With GGA-PBEsol, we obtain for a sheet of InI3 a lowest optical phonon at the zone centre (negative if imaginary) of 36.78 cm⁻¹.
Calculations on WS2 (space group P63/mmc) with GW (G0W0 from PBE) yield a calculated band gap of 1.37 eV. In the lab, it shows a band gap of 1.35 eV (indirect, bulk).
Calculations on NaLiNb2O6 (space group R3) (biaxially strained by -3.6% in the (0001) plane, cell otherwise fixed) with PET-OMat-S (machine-learned potential) yield an energy relative to the unstrained cell of 23.40 meV/atom and a mean in-plane stress, positive in tension of -9.746 GPa.
Calculations on Ti3YN (space group Pm-3m) with r²SCAN yield a density of states within about 0.2 eV of the Fermi level of 1.102 states/eV per atom.